DFT results

According to DFT (r2SCAN), Nb3Au (space group Pm-3n) has a net spin moment of 0.17 Bohr magnetons per atom.
According to DFT (r2SCAN), rhombohedral Ca3 O6 Te1 (space group R-3, rhombohedral) has a net spin moment of 0.00 Bohr magnetons per atom.